(10-14) In2S surface in #166 by r2SCAN+rVV10 -> work function Φ 3.77 eV
OPrSbZn in #129 by DFT-r2SCAN -> lattice contribution to the thermal conductivity along a at room temperature (Boltzmann transport, r2SCAN functional) 4.43 W m-1 K-1, lattice thermal conductivity along the b axis at room temperature (BTE, r2SCAN) 4.43 W m-1 K-1, lattice thermal conductivity along [001] at room temperature obtained by solving the BTE with r2SCAN force constants 1.87 W m-1 K-1, MFP below which phonons contribute 50% of κ_lat at room temperature (r²SCAN, BTE) 12.9 nm, direction-averaged phonon thermal conductivity of the isotopically pure crystal at room temperature from the Boltzmann transport equation with r2SCAN 3.59 W m-1 K-1, relative weight of four-phonon processes in the scattering of heat-conducting phonons at room temperature (r2SCAN Boltzmann transport) 12.4 %
Ge3O8Zn2 in #212 by a photodiode's simulation (drift-diffusion, with HSE06's gap and AMSET on r2SCAN's bands) -> PD bandwidth 9.26 GHz, bandwidth × quantum efficiency 9.26 GHz, saturation photocurrent per unit area 919.3 A/cm², QE at 248 nm 100 %
CuGaMg2Se4 in #121, bands: r2scan, direction: fastest, kelvin: 300, field: 100, length: 50 by Monte Carlo on r2SCAN's valleys -> peak drift velocity vp of electrons 1.51 10⁷ cm/s, electron drift velocity under an applied field of 100 kV/cm 1.05 10⁷ cm/s, average electron velocity over the first 50 nm at 100 kV/cm 2.43 10⁷ cm/s
CuFSrTe in #129 by BSE on r2SCAN -> F K-edge XLD 1.03 Mb, BSE core-exciton binding energy of the first F K-edge peak -0.2 eV
ZnTiNb2O8 in C2/c, temperature: 300, grain: 20 by DFT-HSE06 -> lattice thermal conductivity along the most conductive direction at room temperature from the Boltzmann transport equation with HSE06 4.63 W m-1 K-1, κL,avg (300 K, isotopically pure, BTE, HSE06) 3.76 W m-1 K-1, Γ_4ph/Γ_total of heat-carrying modes (300 K, BTE, HSE06) 10.3 %, Λ50 at room temperature (phonon BTE, HSE06) 23.0 nm, κL along a at room temperature (HSE06, BTE) 3.99 W m-1 K-1, b-axis lattice thermal conductivity at room temperature (HSE06, phonon BTE) 2.62 W m-1 K-1
(40-1) Sc2SnTe4 surface in #12 by DFT-r2SCAN -> surface energy σ 0.22 J/m^2
Ni2PbTm6 in #71 by r2SCAN, for the best-conducting or the mean polarisation (remark: above a zero of ε1 at 1.34 eV that is too damped to count) -> lowest plasmon resonance energy (max-conductivity or avg. polarization) 13.66 eV
Ag2BeGeO4 in #82 by DFT-r2SCAN -> crystal density 6.35 g/cm³, ΔE vs. competing phases 20 meV/atom, cohesive energy of the solid 4.55 eV atom⁻¹
(100) CuTe2Y surface in #10 by r2SCAN+rVV10 -> surface energy σ 0.26 J/m^2
BaTi2Nb2O6 in P4/mmm by DFT-r2SCAN -> highest Γ-point phonon frequency without LO–TO splitting 622 cm^-1
GaInTe4Zn in #82 by DFT-HSE06 -> magnetic moment 0.00 μB per atom